DFT results

Q: What does r²SCAN give for Cr2FeGe (Ama2, no. 40)?
A: The resistivity times mean free path along worst axis is 28.2 ×10⁻¹⁶ Ω m².

Q: What does r²SCAN give for HfOsSi (Ima2, no. 46)?
A: The resistivity times mean free path along worst axis is 70.8 ×10⁻¹⁶ Ω m².

Q: What does r²SCAN give for BaAu6Sb2 (P4/mmm)?
A: The resistivity times mean free path along worst axis is 24.7 ×10⁻¹⁶ Ω m².

Q: What does r2SCAN+rVV10 give for NbTe2 (P63/mmc)?
A: The resistivity times mean free path along worst axis is 135 ×10⁻¹⁶ Ω m² and the spin polarisation of current is -22 %.